Calculated properties

C15 TaV2 [Fd-3m, #227], Mg on the Ta site, 1-in-8 replacement by SevenNet-l3i5 (machine-learned potential) -> substitution energy 1.60 eV
tetragonal AgNi2VS4 [P-42m, #111], Cd on the vanadium site, 1-in-4 replacement by GGA-PBEsol -> substitution energy 4.42 eV
tetragonal Ca2Mg3Y [P4/mmm, #123], Cd on the Mg site (14-fold site), 1-in-12 replacement by HSE -> substitution energy -0.56 eV
monoclinic Tl2ZrS3 [P2_1/m, #11], Ti on the Zr site, 1-in-4 replacement by PET-MAD-S 1.6 (machine-learned potential) (remark: doubtful: it includes the strain energy of another functional's geometry) -> substitution energy 1.12 eV